1. CaVCrB6 (space group Imm2, orthorhombic), (001) in-plane biaxial strain of +1.6%: DFT-HSE06 D(E) averaged from about 0.2 eV below to about 0.2 eV above EF 0.296 states/eV per atom, strain energy Es 6.689 meV per atom, mean in-plane normal stress in the tension-positive convention 7.035 GPa
2. Ti2AlO (space group P63/mmc): DFT-r2SCAN D(E) averaged from about 0.2 eV below to about 0.2 eV above EF 0.626 states/eV per atom, G_VRH 106.3 GPa, Young's modulus (Voigt–Reuss–Hill average) 263.3 GPa, single-crystal elastic constant C11 296.5 GPa, single-crystal elastic constant C12 79.47 GPa, single-crystal elastic constant C13 114.7 GPa
3. AgAu2Pb (space group Cmc2_1, orthorhombic): rev-vdW-DF2 (remark: doubtful) D(E) averaged from about 0.2 eV below to about 0.2 eV above EF 0.369 states/eV per atom
4. PdNi2InSb (space group P3m1), +2% biaxial strain in the (0001) plane: BEEF-vdW D(E) averaged from about 0.2 eV below to about 0.2 eV above EF 0.605 states/eV per atom, strain energy Es 9.461 meV per atom, mean in-plane normal stress in the tension-positive convention 4.340 GPa
5. Cr2Al (space group I4/mcm): DFT-r2SCAN D(E) averaged from about 0.2 eV below to about 0.2 eV above EF 0.937 states/eV per atom
6. Zr6PtSe2 (space group P-62m, hexagonal): DFT-PBEsol D(E) averaged from about 0.2 eV below to about 0.2 eV above EF 0.501 states/eV per atom
7. NbO2 (space group Fm-3m, cubic): DFT-r2SCAN (remark: doubtful: a missing or small moment may come from starting with too little spin, or none) D(E) averaged from about 0.2 eV below to about 0.2 eV above EF 1.197 states/eV per atom, ⟨vF⟩ 1.797 10⁵ m/s, G_VRH 71.89 GPa, Young's modulus (Voigt–Reuss–Hill average) 199.0 GPa, energy difference ΔE with respect to the I41/a phase 251.3 meV per atom [experiment: NbO2 (tetragonal, I41/a): shear modulus = 97.19 GPa (296 K, Hill average from single-crystal constants, ultrasonic pulse)]
8. Mo3Pd2 (space group I4/mmm, tetragonal): rMS-RPBEl D(E) averaged from about 0.2 eV below to about 0.2 eV above EF 0.887 states/eV per atom